Computed values

When the neutral Vac_Hf defect in Fe4TaHf in F-43m (24-atom host supercell, chemical potentials taken from the elemental phases) is calculated with mBEEF (remark: doubtful: it includes the strain energy of another functional's geometry), the formation energy is 3.69 eV.
We ran MACE-MPA-0 (machine-learned potential) on Na2ThAs2 in P-3m1 and found that its elastic constant C44 is 27.83 GPa, its Poisson's ratio (Hill average) is 0.275, its longitudinal speed of sound in a polycrystal is 3.889 km/s, its transverse speed of sound in a polycrystal is 2.167 km/s and its elastic Debye temperature is 240.3 K.
We ran rigid-ion Morse (force field) on Sn3Sr2O8 in C2/m and found that its bulk modulus is 97 GPa.
When the CoIr2Ru(110) surface in P4/mmm (5.7 Å thin film) is calculated with PBEsol, the density of states within about 0.2 eV of the Fermi level is 1.447 states/eV per atom and the largest spin moment on one atom is 1.365 μB.